Simulation summary

Crystal & Symmetry & Method & Remark & Energy of formation [eV/atom] \\
\hline
TlGaAlSb3 & P3m1 & PBE+D3(BJ) & doubtful: it includes the strain energy of another functional's geometry & 0.03 \\
Cd3SeTe2 & P-3m1 & PET-OMAD-S (machine-learned potential) & - & -0.32 \\
trigonal AlNbHfC & P$\bar{3}$m1 & PET-MAD-S 1.6 (machine-learned potential) & - & -0.70 \\
monoclinic Ti$_{3}$ZrSi$_{3}$Ge & Pm & PBE & - & -0.74 \\